According to PET-OMat-S+D3(BJ) (machine-learned potential), Cd$_6$S$_3$Te$_2$Se [P31m, No. 157] has a VRH shear modulus G of 11.85 GPa, an isotropic Young's modulus in the Voigt–Reuss–Hill (VRH) scheme of 32.90 GPa, a max. Γ phonon freq. (computed cell) of 261.5 1/cm, a ΔE$_{mix}$ vs. P3m1 Cd$_2$SSe and P3m1 Cd$_2$STe of -0.938 meV/atom, a Poisson's ratio (Hill) of 0.388 and a polycrystalline longitudinal sound velocity of 3.489 km s⁻¹.